crystal & symmetry & functional & result \\
\hline
Rb$_2$CeNd$_2$Se$_6$ & C2/m & r²SCAN+rVV10 & electron DOS effective mass 32 m_0; effective conduction band density of states (300 K) 4.5e+21 per cm³; energy distance from the lowest conduction band to the next 0.15 eV; m$_h$* 1.7 m_0; hole density-of-states effective mass 4.7 m_0; effective DOS N$_v$ (T = 300 K) 2.5e+20 per cm³ \\
Y$_5$AsTe$_4$ & I4/mmm & r²SCAN+rVV10 & Drude plasma energy ħΩ_p 3.72 eV; √⟨v_F²⟩ 6.08 ×10⁵ m/s; ρ$_{0λ}$ product 22.3 ×10⁻¹⁶ Ω m²; minimum plasma frequency 1.55 eV; maximum Drude plasma frequency 4.42 eV; resistivity scaling figure of merit ρλ for the best axis 16.1 ×10⁻¹⁶ Ω m² \\